Computed values

(001)-oriented La3BiO7 surface (Cmcm), top layer a half layer of LaBi, then 2 O, from the bulk band edges
functional: HSE
CBM depth below vacuum: 3.25 eV

(101)-oriented LaZnSbO surface (P4/nmm), top layer Sb, then ZnO, from the bulk band edges
functional: r²SCAN
CBM depth below vacuum: 4.05 eV

(10-11)-oriented SrSbAsO6 surface (P312), top layer O, then O and As, from the bulk band edges
functional: HSE
CBM depth below vacuum: 3.86 eV

Zn2SnGeAs4 (I-4), (110) surface, ending in ZnSnAs2 over As, from the bulk band edges
functional: HSE
CBM depth below vacuum: 4.30 eV